Calculated properties

Mg2HgZn5Se8 in No. 156, uniaxial [11-20] strain of -1.5% / SevenNet-0 (machine-learned potential) / softest optical mode frequency at q = 0 (negative if unstable) 15.11 cm^-1
iodine dioxide fluoride in No. 9 / PET-OMat-S+D3(BJ) (machine-learned potential) / softest optical mode frequency at q = 0 (negative if unstable) 83.29 cm^-1
Ta2W2Ir in No. 139 / PET-OMat-S (machine-learned potential) / softest optical mode frequency at q = 0 (negative if unstable) 92.96 cm^-1
MgGa2Se3Te in No. 1, uniaxial [010] strain of +0.75% / r2SCAN / softest optical mode frequency at q = 0 (negative if unstable) 70.43 cm^-1 / average electronic part of the relative permittivity 6.284 / n_∞ (orientational average) 2.507
Be2Zn3Se5 in No. 160 / HSE06 / softest optical mode frequency at q = 0 (negative if unstable) 42.52 cm^-1
Cs6OTe2 in No. 164 / PBEsol (remark: doubtful: two programs disagree under PBEsol) / softest optical mode frequency at q = 0 (negative if unstable) 18.83 cm^-1
Sr3Cu2Mg2P4 in No. 164 / HSE06 / softest optical mode frequency at q = 0 (negative if unstable) 64.30 cm^-1
RbMgH2F in No. 123, uniaxial [110] strain of +0.75% / SOGGA11 / softest optical mode frequency at q = 0 (negative if unstable) 108.6 cm^-1 / average electronic part of the relative permittivity 2.917 / n_∞ (orientational average) 1.708
TiNbMoRu in No. 216 / HSE06 / softest optical mode frequency at q = 0 (negative if unstable) 201.9 cm^-1
ordered Cd0.25Zn0.75Se in No. 160, under biaxial strain of -1.2% in the (11-20) plane / HSE06 / softest optical mode frequency at q = 0 (negative if unstable) 34.29 cm^-1
CaRhNiGe2 in No. 119 / SevenNet-l3i5 (machine-learned potential) / softest optical mode frequency at q = 0 (negative if unstable) 98.39 cm^-1
ScGaAl2N4 in No. 65, under biaxial strain of +1% in the (100) plane / PBEsol / softest optical mode frequency at q = 0 (negative if unstable) 173.9 cm^-1 / average lattice thermal conductivity at 300 K 12.45 W/mK / isotropic average of the lattice thermal conductivity tensor at 300 K in the absence of isotopic disorder 12.51 W/mK